Computed values

When the (001) surface of Mn2FeGe3 (Cmmm) (ending in half a plane of Ge over Mn2FeGe) is calculated with r2SCAN, the directionally averaged tensile surface stress is 0.5 N/m.

We ran r2SCAN on the (101̄0) surface plane of Pd₂In₃ (#164) (outermost layer half a layer of In, subsurface PdIn) and found that its directionally averaged tensile surface stress is 0.9 N/m.

We ran r2SCAN on the (001) surface of ThSi2-type YSi2 (I41/amd) (ending in Si over Y) and found that its directionally averaged tensile surface stress is -1.4 N/m.

We ran r2SCAN on the (111) surface plane of Pd₃In₇ (#229) (outermost layer In, subsurface Pd₃In₃) and found that its directionally averaged tensile surface stress is 0.0 N/m.